Calculated properties

pristine MgO(100), surface Mg atom (bonded to 5 O, and to N of the adsorbate; level with the adsorbate-free surface's top heavy atom) beside intact adsorbed aniline, coverage 0.71 per nm² / HSE06 ΔSCF on r²SCAN+rVV10 geometries / core-level Mg 2p3/2 binding-energy shift (relative to the substrate's own line): 0.44 eV
bare TiSi2 (001) substrate (C54 phase), Mg atom (bonded to 7 C, and to 2 Si and Ti of the surface) of intact adsorbed MgCp2, coverage 0.64 per nm² / PBEsol ΔSCF on r²SCAN+rVV10 geometries (remark: not checked against measurements; the thin slab distorts; the surface is metastable, as it has a lower form; partly dissociated, with a bond stretched by over 18%) / core-level Mg 2p3/2 binding-energy shift (relative to Mg bonded to 10 C in gaseous MgCp2, after adding the adsorbate-free surface's work function): -2.02 eV
Si(100)-(2×1), with one NH2 and one H on each dimer, and every NH2 on the same side of the row, Mg atom (bonded to 7 C, and to 2 N of the surface) of intact adsorbed MgCp2, coverage 0.85 per nm² / HSE06 ΔSCF on r²SCAN+rVV10 geometries (remark: not checked against measurements; partly dissociated, with a bond stretched by over 18%) / core-level Mg 2p3/2 binding-energy shift (relative to Mg bonded to 10 C in gaseous MgCp2): -2.21 eV
amorphous InGaZnO4 with 6.9 OH per nm², Mg atom (bonded to 6 C, and to 2 O of the surface) of intact adsorbed MgCp2, coverage 0.86 per nm² / PBEsol ΔSCF on r²SCAN+rVV10 geometries (remark: not checked against measurements; one small patch, and a learned potential made the glass; the surface is metastable, as it has a lower form; partly dissociated, with a bond stretched by over 18%; a bond of the surface opens) / core-level Mg 2p3/2 binding-energy shift (relative to Mg bonded to 10 C in gaseous MgCp2): -1.43 eV